Calculated properties

Hf2MnZn [P4/mmm]
functional: r2SCAN
Hf 5d electron count per atom (filled states): 3.3
DOS-weighted average of E − EF over occupied Hf 5d states: -2.01 eV
Mn 3d electron count per atom (filled states): 5.7
DOS-weighted average of E − EF over occupied Mn 3d states: -2.42 eV
Zn 3d electron count per atom (filled states): 9.9
DOS-weighted average of E − EF over occupied Zn 3d states: -7.36 eV

RbBaCoH6 [F-43m]
functional: r2SCAN
Rb 4p electron count per atom (filled states): 6.0
mean energy of the filled rubidium 4p states measured from the valence band edge: -10.14 eV
Ba 5p electron count per atom (filled states): 6.0
mean energy of the filled barium 5p states measured from the valence band edge: -12.39 eV
Co 3d electron count per atom (filled states): 7.9
mean energy of the filled cobalt 3d states measured from the valence band edge: -0.62 eV

BiNb6S8 [P-3]
functional: r2SCAN
S 3p electron count per atom (filled states): 4.5
DOS-weighted average of E − EF over occupied S 3p states: -4.72 eV

C8H12ClN3O3S [P21]
functional: r²SCAN+rVV10
C 2p electron count per atom (filled states): 2.5
mean energy of the filled carbon 2p states measured from the valence band edge: -5.90 eV
H 1s electron count per atom (filled states): 0.6
mean energy of the filled hydrogen 1s states measured from the valence band edge: -6.31 eV
O 2p electron count per atom (filled states): 4.6
mean energy of the filled oxygen 2p states measured from the valence band edge: -3.75 eV

VTe4 [P4/nbm]
functional: r²SCAN+rVV10
V 3d electron count per atom (filled states): 3.9
DOS-weighted average of E − EF over occupied V 3d states: -1.73 eV
Te 5s electron count per atom (filled states): 1.9
DOS-weighted average of E − EF over occupied Te 5s states: -11.46 eV
Te 5p electron count per atom (filled states): 4.2
DOS-weighted average of E − EF over occupied Te 5p states: -3.15 eV

La6Ni3Cu [P21/m]
functional: r2SCAN
La 5d electron count per atom (filled states): 2.3
DOS-weighted average of E − EF over occupied La 5d states: -1.56 eV
La 4f electron count per atom (filled states): 0.2
DOS-weighted average of E − EF over occupied La 4f states: -1.49 eV
Ni 3d electron count per atom (filled states): 8.8
DOS-weighted average of E − EF over occupied Ni 3d states: -2.12 eV

BaGa2Se4 [I422]
functional: r²SCAN+rVV10
Ba 5p electron count per atom (filled states): 6.0
mean energy of the filled barium 5p states measured from the valence band edge: -12.20 eV
Ga 4s electron count per atom (filled states): 1.0
mean energy of the filled gallium 4s states measured from the valence band edge: -6.51 eV
Ga 4p electron count per atom (filled states): 1.7
Se 4p electron count per atom (filled states): 4.7

Rb2Pm2NpS6 [C2/m]
functional: r²SCAN+rVV10
S 3p electron count per atom (filled states): 4.8
mean energy of the filled sulfur 3p states measured from the valence band edge: -1.79 eV

Hf8Pd3In [P4/mmm]
functional: r2SCAN
Hf 5d electron count per atom (filled states): 3.0
DOS-weighted average of E − EF over occupied Hf 5d states: -1.90 eV
Pd 4d electron count per atom (filled states): 9.2
DOS-weighted average of E − EF over occupied Pd 4d states: -3.93 eV
In 5s electron count per atom (filled states): 1.1
DOS-weighted average of E − EF over occupied In 5s states: -6.39 eV

Sc5Bi4Te [I4/m]
functional: r²SCAN+rVV10
Sc 3d electron count per atom (filled states): 1.8
DOS-weighted average of E − EF over occupied Sc 3d states: -2.55 eV
Bi 6s electron count per atom (filled states): 1.7
DOS-weighted average of E − EF over occupied Bi 6s states: -11.41 eV
Bi 6p electron count per atom (filled states): 4.0
DOS-weighted average of E − EF over occupied Bi 6p states: -2.88 eV

BaSr4Au2O8 [I4/mmm]
functional: r2SCAN
Ba 5p electron count per atom (filled states): 5.8
mean energy of the filled barium 5p states measured from the valence band edge: -11.13 eV
Au 5d electron count per atom (filled states): 8.8
mean energy of the filled gold 5d states measured from the valence band edge: -4.13 eV
O 2p electron count per atom (filled states): 5.2
mean energy of the filled oxygen 2p states measured from the valence band edge: -2.00 eV

NaYbS2 [R-3m]
functional: r2SCAN
Yb 5d electron count per atom (filled states): 2.0
Yb 4f electron count per atom (filled states): 13.2
DOS-weighted average of E − EF over occupied Yb 4f states: -1.74 eV
S 3p electron count per atom (filled states): 4.8
DOS-weighted average of E − EF over occupied S 3p states: -1.79 eV

Cs5SbS4F2 [Amm2]
functional: r²SCAN+rVV10
S 3p electron count per atom (filled states): 4.9
mean energy of the filled sulfur 3p states measured from the valence band edge: -0.95 eV
F 2p electron count per atom (filled states): 5.9
mean energy of the filled fluorine 2p states measured from the valence band edge: -2.29 eV

K2AsBr5 [I4mm]
functional: r²SCAN+rVV10
K 3p electron count per atom (filled states): 6.0
mean energy of the filled potassium 3p states measured from the valence band edge: -12.64 eV
As 4s electron count per atom (filled states): 1.9
mean energy of the filled arsenic 4s states measured from the valence band edge: -9.59 eV
As 4p electron count per atom (filled states): 2.5
Br 4p electron count per atom (filled states): 5.4

Ce2TaIr4Si3 [P-4m2]
functional: r2SCAN
Ir 5d electron count per atom (filled states): 8.0
DOS-weighted average of E − EF over occupied Ir 5d states: -3.51 eV
Si 3p electron count per atom (filled states): 2.8
DOS-weighted average of E − EF over occupied Si 3p states: -4.02 eV

CaZn6 [Pnma]
functional: r2SCAN
Zn 3d electron count per atom (filled states): 10
DOS-weighted average of E − EF over occupied Zn 3d states: -7.85 eV

La2Pt3Zn2 [Cmcm]
functional: r2SCAN
Zn 3d electron count per atom (filled states): 10
DOS-weighted average of E − EF over occupied Zn 3d states: -7.39 eV

RuIrO4 [I41md]
functional: r2SCAN
Ru 4d electron count per atom (filled states): 6.0
DOS-weighted average of E − EF over occupied Ru 4d states: -3.26 eV
Ir 5d electron count per atom (filled states): 6.7
DOS-weighted average of E − EF over occupied Ir 5d states: -3.72 eV
O 2p electron count per atom (filled states): 4.8
DOS-weighted average of E − EF over occupied O 2p states: -5.25 eV

Y3Ni2Si3 [Cmcm]
functional: r2SCAN
Y 4d electron count per atom (filled states): 2.2
DOS-weighted average of E − EF over occupied Y 4d states: -2.56 eV
Ni 3d electron count per atom (filled states): 8.9
DOS-weighted average of E − EF over occupied Ni 3d states: -2.06 eV
Si 3p electron count per atom (filled states): 3.1
DOS-weighted average of E − EF over occupied Si 3p states: -2.79 eV

Rb4GeSiS6 [Cm]
functional: r²SCAN+rVV10
Rb 4p electron count per atom (filled states): 6.0
mean energy of the filled rubidium 4p states measured from the valence band edge: -9.91 eV
Ge 4s electron count per atom (filled states): 1.2
mean energy of the filled germanium 4s states measured from the valence band edge: -9.65 eV
Ge 4p electron count per atom (filled states): 2.2
Si 3p electron count per atom (filled states): 2.2

CoBiSb [Pmn21]
functional: r2SCAN
Sb 5s electron count per atom (filled states): 1.7
DOS-weighted average of E − EF over occupied Sb 5s states: -9.27 eV
Sb 5p electron count per atom (filled states): 3.3
DOS-weighted average of E − EF over occupied Sb 5p states: -3.09 eV

Au4In2Ga [Cmcm]
functional: r2SCAN
Ga 4s electron count per atom (filled states): 1.6
DOS-weighted average of E − EF over occupied Ga 4s states: -5.84 eV
Ga 4p electron count per atom (filled states): 2.0
DOS-weighted average of E − EF over occupied Ga 4p states: -3.41 eV

Ir2CrGa [I4/mmm]
functional: r2SCAN
Ga 4p electron count per atom (filled states): 2.4
DOS-weighted average of E − EF over occupied Ga 4p states: -4.53 eV

NaTaBr6 [R-3]
functional: r²SCAN+rVV10
Ta 5d electron count per atom (filled states): 3.4
Br 4p electron count per atom (filled states): 5.3
mean energy of the filled bromine 4p states measured from the valence band edge: -1.61 eV

Ti4Co2Ga5 [P2/m]
functional: r2SCAN
Ti 3d electron count per atom (filled states): 2.9
DOS-weighted average of E − EF over occupied Ti 3d states: -1.96 eV
Co 3d electron count per atom (filled states): 7.8
DOS-weighted average of E − EF over occupied Co 3d states: -2.34 eV
Ga 4s electron count per atom (filled states): 1.1
DOS-weighted average of E − EF over occupied Ga 4s states: -6.71 eV

ScNiRhGa [F-43m]
functional: r2SCAN
Ga 4s electron count per atom (filled states): 1.2
DOS-weighted average of E − EF over occupied Ga 4s states: -7.46 eV
Ga 4p electron count per atom (filled states): 2.5
DOS-weighted average of E − EF over occupied Ga 4p states: -3.51 eV

Ba2PtBi2 [C2/m]
functional: r²SCAN+rVV10
Bi 6p electron count per atom (filled states): 4.2
DOS-weighted average of E − EF over occupied Bi 6p states: -2.08 eV

YAuTe2 [Cm]
functional: r²SCAN+rVV10
Y 4d electron count per atom (filled states): 2.0
Au 5d electron count per atom (filled states): 9.7
mean energy of the filled gold 5d states measured from the valence band edge: -4.68 eV
Te 5s electron count per atom (filled states): 1.8
mean energy of the filled tellurium 5s states measured from the valence band edge: -11.34 eV
Te 5p electron count per atom (filled states): 4.5

Mg4HfAu5 [P4/mmm]
functional: r2SCAN
Hf 5d electron count per atom (filled states): 3.2
DOS-weighted average of E − EF over occupied Hf 5d states: -2.72 eV
Au 5d electron count per atom (filled states): 9.8
DOS-weighted average of E − EF over occupied Au 5d states: -5.15 eV

C28H18Cl6Cu2N2O16 [P-1]
functional: r²SCAN+rVV10
C 2p electron count per atom (filled states): 2.4
mean energy of the filled carbon 2p states measured from the valence band edge: -5.92 eV
O 2p electron count per atom (filled states): 4.7
mean energy of the filled oxygen 2p states measured from the valence band edge: -4.56 eV
Cl 3p electron count per atom (filled states): 5.0
mean energy of the filled chlorine 3p states measured from the valence band edge: -3.56 eV

Rb3CaHg2F9 [P-3m1]
functional: r2SCAN
Rb 4p electron count per atom (filled states): 6.0
mean energy of the filled rubidium 4p states measured from the valence band edge: -8.73 eV
Hg 5d electron count per atom (filled states): 9.9
mean energy of the filled mercury 5d states measured from the valence band edge: -3.96 eV
F 2p electron count per atom (filled states): 5.8
mean energy of the filled fluorine 2p states measured from the valence band edge: -2.42 eV

DyPd2Ge2 [I4/mmm]
functional: r2SCAN
Dy 5d electron count per atom (filled states): 2.0
DOS-weighted average of E − EF over occupied Dy 5d states: -2.54 eV
Pd 4d electron count per atom (filled states): 9.3
DOS-weighted average of E − EF over occupied Pd 4d states: -3.60 eV
Ge 4s electron count per atom (filled states): 1.3
DOS-weighted average of E − EF over occupied Ge 4s states: -9.38 eV